Calculated properties

| Formula | System | Method | Remark | Vertical charge transition level above the GaAs VBM (charge +1 → 0) [eV] | Relaxation energy after the vertical transition from charge +1 to 0 [eV] | ΔQ (+1/0) [amu^½ Å] |
|---|---|---|---|---|---|---|
| Ga at the As site near the interface of pseudomorphic Al0.25Ga0.75As on a GaAs(001) substrate | 0.9 Å from the interface 1 plane, in GaAs, coordinated to 4 Ga | HSE06 | one site in one model; not converged with the cell's size; this method missed its lab check; includes rebonding | 0.22 | 0.19 | 5.0 |